Computed values

## Pa-3 PdAs2(100) on I4/m Ga2Te5(121)
r²SCAN+rVV10 results
remark: this method failed a lab check: work of separation
work of separation (WoS): 0.77 J m⁻²

## P-3m1 SnSe2(0001) on Cmcm BaZnOS(001)
r²SCAN+rVV10 results
work of separation (WoS): 0.30 J m⁻²
minimum distance across the interface d_min: 3.36 angstrom
dipole-induced potential shift at the interface: 1.07 eV

## amorphous Sn0.6Ta0.4O2.2 deposited on 4H-SiC
dielectric-dependent PBE0 results
remark: a learned potential made the glass
theoretical gate dielectric bandgap: 4.433 eV

## monoclinic BiS2(10-1) contacted by hexagonal Co(10-10)
r²SCAN+rVV10 with HSE06 band edges results
remark: this method failed a lab check: a barrier's change between two metals on one substrate
EF − Ev at the interface: 0.89 eV

## Sn(100) deposited on ReB2(11−20)
r²SCAN+rVV10 results
interfacial cleavage energy: 2.52 J m⁻²
adhesion energy Wad (capped at twice the metal's surface energy): 1.19 J m⁻²
wetting angle: 0 °
interface spacing: 2.12 angstrom

## CuAu(101) deposited on layered boron nitride-type BN(0001)
r²SCAN+rVV10 results
interface spacing: 3.24 angstrom

## trigonal Ho2O2Se(01-11)/rhombohedral RbLuS2(10-11) junction
r²SCAN+rVV10 with HSE06 band edges results
remark: 4f levels left out
valence band offset (Ho2O2Se relative to RbLuS2): 0.69 eV
conduction band offset (Ho2O2Se relative to RbLuS2): 0.42 eV

## amorphous ScYO3 deposited on GaN
r2SCAN meta-GGA results
remark: a learned potential made the glass
density of the dielectric: 4.396 g cm⁻³
ε_inf (insulator): 3.976

## tetragonal ZnSiAs2(101) covered by body-centered tetragonal Pa(110)
r²SCAN+rVV10 results
minimum distance across the interface d_min: 2.86 angstrom
dipole-induced potential shift at the interface: -0.59 eV

## RhSn on 3C-SiC(001)
r2SCAN meta-GGA results
interfacial energy γ: 1.53 J m⁻²

## In(101) deposited on polar orthorhombic hafnia-type HfO2(100)
r²SCAN+rVV10 results
remark: this method failed a lab check: a work of adhesion's change between two substrates
interfacial cleavage energy: 0.53 J m⁻²
adhesion energy Wad (capped at twice the metal's surface energy): 0.53 J m⁻²
wetting angle: 88 °

## crystalline AuMo on top of amorphous HfO2, interfacial oxygen 4.5 nm⁻²
r²SCAN with HSE06 band edges results
remark: a learned potential made the glass; doubtful
EF − Ev at the interface: 3.119 eV

## crystalline AlCr on amorphous HfO2 with 2 O/nm² between them
r2SCAN meta-GGA results
remark: a learned potential made the glass; this method failed its lab check
effective workfunction Φ_eff: 3.727 eV

## single-layer GaTe/Ti3C2Cl2
r²SCAN+rVV10 with HSE06 band edges results
remark: this method failed a lab check: a barrier's change between two contacts, against spectra
Ec − EF at the interface: 1.075 eV
EF − Ev at the interface: 1.048 eV

## tetragonal SnO2(100)/orthorhombic Ca2Sn(100) junction
r²SCAN+rVV10 with HSE06 band edges results
valence band offset (SnO2 relative to Ca2Sn): -2.88 eV
conduction band offset (SnO2 relative to Ca2Sn): -0.40 eV

## P6/mmm SrAg5(10-10) on Pnma SnS(100)
r²SCAN+rVV10 results
minimum distance across the interface d_min: 2.76 angstrom
dipole-induced potential shift at the interface: -0.52 eV

## ZrSeS on SnS2
r²SCAN+rVV10 with HSE06 band edges results
remark: this method failed a lab check: barrier for holes
valence band offset (SnS2 relative to ZrSeS): -1.130 eV

## Sr0.5Pb0.5SnO3/BaSn0.25Ti0.75O3 heterojunction grown on GdScO3(001)
a dielectric-dependent hybrid+SOC results
remark: this method failed a lab check: barrier for electrons
conduction band offset (BaSn0.25Ti0.75O3 relative to Sr0.5Pb0.5SnO3): -0.408 eV

## film of Sn on GaP(100)
r2SCAN meta-GGA results
interfacial energy γ: 0.54 J m⁻²

## tetragonal CuBSe2(101) covered by orthorhombic ZnGeN2(010)
r²SCAN+rVV10 results
work of separation (WoS): 1.19 J m⁻²
minimum distance across the interface d_min: 1.96 angstrom
dipole-induced potential shift at the interface: -0.03 eV

## film of Sr5Ge3 on SiGe(100)
r2SCAN meta-GGA results
interfacial energy γ: -0.12 J m⁻²

## tetragonal CuAlS2(101)/orthorhombic LaScO3(001) junction
r²SCAN+rVV10 with HSE06 band edges results
valence band offset (CuAlS2 relative to LaScO3): 2.62 eV
conduction band offset (CuAlS2 relative to LaScO3): -0.08 eV

## largely disordered Zn3Pt on amorphous ZrO2 with 2 O/nm² between them
r2SCAN meta-GGA results
remark: a learned potential made the glass; this method failed its lab check
effective workfunction Φ_eff: 4.381 eV

## tetragonal Bi2O2Se(103)/orthorhombic MgB7(010) junction
r²SCAN+rVV10 with HSE06 band edges results
valence band offset (Bi2O2Se relative to MgB7): -0.21 eV

## film of ErS on GaN(10-10)
r2SCAN meta-GGA results
interfacial energy γ: 0.25 J m⁻²

## film of HfSi on O-terminated diamond(100)
r2SCAN meta-GGA results
interfacial energy γ: -3.88 J m⁻²

## C-doped type-B CoSi2/Si(111) interface (C on Si site), 1.95×10¹⁴/cm²
r2SCAN meta-GGA results
remark: another sort of site lies lower; a nearly equal site gives another shift; a lone dopant may differ; an idealized interface; this method failed its lab check
n-type SBH: 0.46 eV
Schottky barrier height to p-type material, φBp: 0.32 eV

## tetragonal CdZnTe2(100) [zincblende (110)] covered by C49 ZrSi2(001)
r²SCAN+rVV10 results
minimum distance across the interface d_min: 2.53 angstrom
dipole-induced potential shift at the interface: 0.14 eV

## α-Zn2SiO4(11-20) covered by hexagonal NbN(10-10)
r²SCAN+rVV10 results
remark: this method failed a lab check: work of separation
work of separation (WoS): 1.02 J m⁻²

## Fm-3m LaS(100) on F-43m GaAs(110)
r²SCAN+rVV10 with HSE06 band edges results
remark: this method failed a lab check: a barrier's change between two metals on one substrate
Ec − EF at the interface: 0.77 eV
EF − Ev at the interface: 0.54 eV

## β-BaCu4S3(010) contacted by orthorhombic MoP2(010)
r²SCAN+rVV10 with HSE06 band edges results
remark: this method failed a lab check: a barrier's change between two metals on one substrate
Ec − EF at the interface: 0.41 eV
EF − Ev at the interface: 0.46 eV

## P4/nmm LaSF(001) on Pm-3m BaSnO3(100)
r²SCAN+rVV10 with HSE06 band edges results
valence band offset (LaSF relative to BaSnO3): 0.81 eV
conduction band offset (LaSF relative to BaSnO3): 0.58 eV